diamond cubic elemental silicon in #227, W interstitial (W_{i}), charge +1, spin 1/2, about C3v symmetry, nucleus: Si with 4 Si at 2.35 to 2.36 Å, 4.53 Å from the atom with the most spin, mean of 3 alike; DD-PBE0 on HSE06 geometries (remark: sensitive to the k-mesh); N↑ − N↓ in the atom's Voronoi cell 0.004 electrons
low quartz (silicon(IV) oxide), native O interstitial (O_{i}), charge -1, spin 1/2, about C1 symmetry, nucleus: Si with 5 O at 1.65 to 1.82 Å, 1.82 Å from the atom with the most spin; r²SCAN on HSE06 geometries; N↑ − N↓ in the atom's Voronoi cell -0.011 electrons